1. S* on Pd(111), lowest-energy site at a coverage of 1.7 S/nm²: rev-vdW-DF2 height of S above the clean surface's top atoms 1.55 Å, distance from S to the nearest Pd 2.24 Å, Bader charge of S -0.11 e
2. subsurface interstitial S under the N-terminated ε-TaN(10-11) surface, 1.2 sulfur atoms per nm², in the most stable of the sites lying 2.15 to 4.3 Å under the surface: rev-vdW-DF2 height of S above the clean surface's top atoms -4.44 Å, distance from S to the nearest Ta 2.22 Å, distance from S to the nearest N 2.41 Å, Bader charge of S -0.71 e
3. S penetration TS at NbSi2(10-12) (Si-terminated), S areal density 1.0 nm⁻², path endpoints: lowest-energy sites on the surface and up to 2.15 Å below it: rev-vdW-DF2 (remark: the saddle leads to a state with a displaced host atom) height of S above the clean surface's top atoms -2.18 Å, distance from S to the nearest Si 2.26 Å, distance from S to the nearest Nb 2.30 Å, Bader charge of S -1.32 e
4. subsurface interstitial S under the TiN(100) surface, 1.4 S atoms/nm², most stable site 2.15 to 4.3 Å deep: rev-vdW-DF2 (remark: a host atom moved far off its site; metastable, as a structure with a displaced host atom lies over 1 eV lower) height of S above the clean surface's top atoms -4.03 Å, distance from S to the nearest N 1.66 Å, distance from S to the nearest Ti 2.21 Å, Bader charge of S -0.49 e